First-principles data

When the In2S3 analogue of monolayer α-In2Se3 (at +1% biaxial strain, uniform polarization reversal at fixed lattice, starting with the fourfold metal below and sixfold above, s is the path length over all atoms) is calculated with r2SCAN+rVV10 (remark: not checked against measurements), the electrostatic potential difference Δφ at reaction coordinate s = 0.3 Å, vacuum above minus below is -1.60 V, the electrostatic potential difference Δφ at reaction coordinate s = 0.6 Å, vacuum above minus below is -1.54 V, the electrostatic potential difference Δφ at reaction coordinate s = 0.91 Å, vacuum above minus below is -1.40 V, the electrostatic potential difference Δφ at reaction coordinate s = 1.24 Å, vacuum above minus below is -1.21 V, the electrostatic potential difference Δφ at reaction coordinate s = 1.52 Å, vacuum above minus below is -0.98 V and the electrostatic potential difference Δφ at reaction coordinate s = 1.83 Å, vacuum above minus below is -0.70 V.